Simulation summary

Compound; Symmetry; System; Functional; Remark; Substitutional energy [eV]
zinc-blende magnesium selenide; No. 216; Fe incorporated on the Mg sublattice, site fraction 1/27; r2SCAN; doubtful: it includes the strain energy of another functional's geometry; 2.80